Computed values

Cd$_{3}$Hg$_{4}$ZnS$_{8}$ (No. 6), Ga at the Cd position ($\mathrm{Ga_{Cd}}$) (site 3 of 3), 1 in 6 by hybrid DFT (HSE06) => calculated widest gap in the density of states around E$_{F}$ 0.954 eV, calculated energy gap between occupied and unoccupied states 0.000 eV
Co$_{2}$AlSi$_{2}$ (No. 164), Li at the Al position ($\mathrm{Li_{Al}}$), 25% Li by TM => density of states within about 0.4 eV of the Fermi energy 0.478 states/eV per atom
VCr$_{4}$Mo$_{2}$ (No. 12) by AM05 => density of states within about 0.4 eV of the Fermi energy 0.655 states/eV per atom
MgLaZnIn (No. 216), Hg at the In position ($\mathrm{Hg_{In}}$), 25% Hg by DFT (r2SCAN) => lattice parameter a 7.294 Å, avg. dopant–NN distance (8 neighbors) 3.136 Å, relative change in volume per atom -1.163 %